DFT results

Q: What does PBEsol+DMFT give for Cr1 O1 (space group P4$_{2}$/mmc, No. 131) (-0.8% biaxial strain parallel to (001))?
A: The largest long-lived d-shell local moment in the paramagnetic state is 3.726 Bohr magnetons and the largest instantaneous d-shell magnetic moment is 3.815 Bohr magnetons.

Task: estimate the PBEsol+DMFT result for Pd1 Pt2 Se6 (space group P$\bar{3}$1m, No. 162).
Answer: largest long-lived d-shell local moment in the paramagnetic state 0.055 Bohr magnetons, largest instantaneous d-shell magnetic moment 0.944 Bohr magnetons and mass enhancement m*/m 1.030

Task: estimate the PBEsol+DMFT result for Fe2 Mo1 Pt3 (space group P4/mmm, No. 123) (-2.4% biaxial strain parallel to (001)).
Answer: largest long-lived d-shell local moment in the paramagnetic state 2.431 Bohr magnetons and largest instantaneous d-shell magnetic moment 2.714 Bohr magnetons

Task: estimate the PBEsol+DMFT result for FeSn2 (space group I4/mcm) (-0.8% biaxial strain in the (001) plane).
Answer: largest long-lived d-shell local moment in the paramagnetic state 1.119 Bohr magnetons, largest instantaneous d-shell magnetic moment 1.973 Bohr magnetons and mass enhancement m*/m 2.918

Q: What does PBEsol+DMFT give for Mo1 Se6 V1 W1 (space group P3m1, No. 156)?
A: The largest long-lived d-shell local moment in the paramagnetic state is 0.585 Bohr magnetons, the largest instantaneous d-shell magnetic moment is 1.865 Bohr magnetons and the mass enhancement m*/m is 1.570.

Task: estimate the PBEsol+DMFT result for Cr1 Mn3 W2 (space group R$\bar{3}$m, No. 166).
Answer: largest long-lived d-shell local moment in the paramagnetic state 0.456 Bohr magnetons, largest instantaneous d-shell magnetic moment 2.012 Bohr magnetons and mass enhancement m*/m 1.386

Task: estimate the PBEsol+DMFT result for Co2NiAg3 (space group P3m1) (+2% biaxial strain in the (0001) plane).
Answer: largest long-lived d-shell local moment in the paramagnetic state 1.710 Bohr magnetons and largest instantaneous d-shell magnetic moment 1.894 Bohr magnetons

Q: What does PBEsol+DMFT give for ordered Mn$_{3}$Si$_{0.5}$Ge$_{0.5}$C (space group I$\bar{4}$2m, No. 121) ((001) plane strained biaxially by +3%, remaining dimensions unchanged)?
A: The largest long-lived d-shell local moment in the paramagnetic state is 2.462 Bohr magnetons and the largest instantaneous d-shell magnetic moment is 2.955 Bohr magnetons.

Q: What does PBEsol+DMFT give for Mo4MnGaSe8 (space group F-43m) (-3% biaxial strain in the (111) plane)?
A: The largest long-lived d-shell local moment in the paramagnetic state is 3.193 Bohr magnetons and the largest instantaneous d-shell magnetic moment is 3.374 Bohr magnetons.

Q: What does PBEsol+DMFT give for Pt2NiSi (space group Fmmm)?
A: The largest long-lived d-shell local moment in the paramagnetic state is 0.085 Bohr magnetons, the largest instantaneous d-shell magnetic moment is 0.997 Bohr magnetons and the mass enhancement m*/m is 1.229.

Task: estimate the PBEsol+DMFT result for Ni1 Pd1 Zn10 (space group Imm2, No. 44) (ε_[010] = +0.75%, uniaxial).
Answer: largest long-lived d-shell local moment in the paramagnetic state 0.040 Bohr magnetons, largest instantaneous d-shell magnetic moment 0.872 Bohr magnetons and mass enhancement m*/m 1.053

Q: What does PBEsol+DMFT give for V2Pt3S3Se7 (space group P3m1)?
A: The largest long-lived d-shell local moment in the paramagnetic state is 1.680 Bohr magnetons, the largest instantaneous d-shell magnetic moment is 2.246 Bohr magnetons and the mass enhancement m*/m is 2.536.